At the RPBE level, orthorhombic ordered Hf0.5Zr0.5Si2 (F222) shows a calculated bandgap of 0.0 eV.